VNi(110) surface [P4/mmm, #123], 8.8 Å thick
functional: r²SCAN
density of states within about 0.2 eV of the Fermi level: 1.212 states/eV per atom